DFT results

When IrTb2Ba3O9 in P-3m1 is calculated with HSE06 hybrid DFT (remark: 4f levels left out), the theoretical direct band gap is 1.96 eV.

We ran r²SCAN+U on Nb2CuLaO7Cl in Pbam and found that its theoretical direct band gap is 1.84 eV.

When PuAg3I2F6 in C2/m is calculated with r²SCAN+U, the theoretical direct band gap is 0.07 eV and the theoretical E_gap with SO coupling is 0.15 eV.

We ran HSE06 hybrid DFT on TeS7Cl2 in Pnma and found that its theoretical direct band gap is 3.01 eV, its theoretical E_gap with SO coupling is 2.92 eV and its theoretical E_g^dir (with SOC) is 2.94 eV.

We ran HSE06 hybrid DFT on C11H9N3O2S in P21 and found that its theoretical direct band gap is 1.89 eV and its theoretical E_gap with SO coupling is 1.71 eV.

When MnBr2·4H2O in P21/c is calculated with HSE06 hybrid DFT, the theoretical direct band gap is 5.00 eV.

We ran HSE06 hybrid DFT on AuF3 (gold trifluoride) in R-3c and found that its theoretical direct band gap is 2.28 eV and its theoretical E_gap with SO coupling is 1.50 eV.

When TiCeLiO4 in P4/nmm is calculated with r²SCAN+U, the theoretical direct band gap is 0.14 eV.

We ran HSE06 hybrid DFT on MgInCl3 in Pnma and found that its theoretical direct band gap is 2.69 eV and its theoretical E_gap with SO coupling is 2.67 eV.

We ran r²SCAN+rVV10 on TlMgInBr6 in P312 and found that its theoretical direct band gap is 2.77 eV and its theoretical E_gap with SO coupling is 2.60 eV.

We ran HSE06 hybrid DFT on VF4 (vanadium(IV) fluoride) in Pbam and found that its theoretical direct band gap is 4.12 eV.

When Sc2Ba3O5I2 in I4/mmm is calculated with HSE06 hybrid DFT, the theoretical direct band gap is 4.90 eV, the theoretical E_gap with SO coupling is 4.52 eV and the theoretical E_g^dir (with SOC) is 4.54 eV.